formula	space group	theory	result
Mn1 O3 Pa1	R-3c	HSE06	calculated VBM–CBM gap 0.86 eV
Ag2 K2 O6 Te1	C2/m	r²SCAN	tellurium electric field gradient (Vzz) 8.08 ×10²¹ V/m²; ηQ(Te) 0.47